Computed values

| Compound | Symmetry | System | Method | Work function Φ [eV] |
|---|---|---|---|---|
| V8Mo(100) surface | I4/mmm | d_slab = 8.9 Å | GGA-PBEsol | 3.86 |